When cyclo[CH2CH2CH2CH2CH]* → cyclo[CH2CH2CH2CHCH]* + H* on N/Ti-terminated TiN(100) is calculated with rev-vdW-DF2, the C-H separation at the saddle point for the dissociating bond is 1.79 Å, the modulus of the imaginary harmonic frequency of the transition structure on a rigid slab is 572 cm-1, the net Bader charge of the adsorbate at the transition state is -0.52 e and the zero-point energy correction to the forward activation energy is -0.14 eV.
We ran rev-vdW-DF2 on the reaction Ru(chd)(CO)3* → Ru(cyclo[CH2CHCHCHCHCH])(CO)3* + H* on Ru(0001) (chd: 1,3-cyclohexadiene) and found that its C-H separation at the saddle point for the dissociating bond is 1.42 Å, its modulus of the imaginary harmonic frequency of the transition structure on a rigid slab is 760 cm-1, its net Bader charge of the adsorbate at the transition state is -1.11 e and its zero-point energy correction to the forward activation energy is -0.24 eV.